DFT results

r2SCAN gives orthorhombic AlY2Si2 (Immm) a theoretical band gap Eg of 0.00 eV. r2SCAN+rVV10 predicts that monoclinic PbAgSbS3 (P2_1/c) has a density of 6.17 g/cm³, an energy above the lowest-energy combination of other phases of 7 meV atom⁻¹ and an atomisation energy per atom of 3.44 eV/atom. Measurements on PbAgSbS3 (P21/c) find a density of 6.22 g/cm³ (freieslebenite, calculated from X-ray cell). r2SCAN gives rhombohedral ZnYPO (R-3m) a magnetization M of 0.00 μB/atom. r2SCAN+rVV10 gives Tb5Ni2Sb (I4/mcm) a bulk modulus B of 70 GPa. r2SCAN predicts that an orthorhombic Cd5Ca2(112) slab (Ibam) has a surface energy γ of 0.66 J m⁻². Boltzmann equation in r2SCAN predicts that trigonal In2Ti3ZrN2 (P3m1) has a fraction of the phonon thermal conductivity carried by interband tunneling at 300 K (r2SCAN BTE) of 0.36 % and a r2SCAN average phonon linewidth-to-frequency ratio at 300 K of 0.7 %. PBEsol predicts that tetragonal Zr2NiN2 (I4/mmm) has a shear modulus of 139 GPa and a Young's modulus of 351 GPa. r2SCAN+rVV10 predicts that trigonal AlInTi4N2 (P-3m1) has a theoretical band gap Eg of 0.00 eV.